Computed values

[DFT (r2SCAN)] Sr6N3H2Cl (space group P-3m1): electron density of states mass = 1.9 m_e, effective density of conduction states at 300 K = 6.4e+19 per cm³, distance to the next conduction band = 0.03 eV, hole mass = 17 m_e, hole density of states mass = 26 m_e, effective density of valence states at 300 K = 3.3e+21 per cm³
[DFT (r2SCAN)] SrYAlS₄ (space group P2₁/m): electron density of states mass = 0.58 m_e, effective density of conduction states at 300 K = 1.1e+19 per cm³, distance to the next conduction band = 1.05 eV, hole mass = 0.91 m_e, hole density of states mass = 1.6 m_e, effective density of valence states at 300 K = 5.2e+19 per cm³
[r2SCAN+rVV10] Ca₄BiNTe (space group Cmcm): electron density of states mass = 0.38 m_e, effective density of conduction states at 300 K = 6e+18 per cm³, distance to the next conduction band = 0.57 eV, hole mass = 0.41 m_e, hole density of states mass = 0.54 m_e, effective density of valence states at 300 K = 1e+19 per cm³
[DFT (r2SCAN)] RbK₃As₂O₅ (space group Cm): electron density of states mass = 1.9 m_e, effective density of conduction states at 300 K = 6.6e+19 per cm³, distance to the next conduction band = 0.40 eV, hole mass = 4.8 m_e, hole density of states mass = 4.2 m_e, effective density of valence states at 300 K = 2.2e+20 per cm³
[r2SCAN+U] α-KMo₂O₂(PO₄)(P₂O₇): electron density of states mass = 8.2 m_e, effective density of conduction states at 300 K = 5.9e+20 per cm³, distance to the next conduction band of its spin = 0.00 eV, distance to the conduction bottom of the other spin = 0.44 eV, hole mass = 4.9 m_e, hole density of states mass = 2.6 m_e
[DFT (r2SCAN)] CsPbVO₄ (space group P2₁/m): electron density of states mass = 4.7 m_e, effective density of conduction states at 300 K = 2.6e+20 per cm³, distance to the next conduction band = 0.01 eV, hole mass = 2.6 m_e, hole density of states mass = 6.3 m_e, effective density of valence states at 300 K = 3.9e+20 per cm³
[r2SCAN+rVV10] Ba₄PuS₆ (space group R-3c): electron density of states mass = 19 m_e, effective density of conduction states at 300 K = 2.1e+21 per cm³, distance to the next conduction band of its spin = 0.25 eV, hole mass = 6.7 m_e, hole density of states mass = 4.1 m_e, effective density of valence states at 300 K = 2.1e+20 per cm³
[DFT (r2SCAN)] Cs₂Li₃AlO₄ (space group Ibam): electron density of states mass = 1.1 m_e, effective density of conduction states at 300 K = 3e+19 per cm³, distance to the next conduction band = 0.01 eV, hole mass = 4.5 m_e, hole density of states mass = 5.7 m_e, effective density of valence states at 300 K = 3.4e+20 per cm³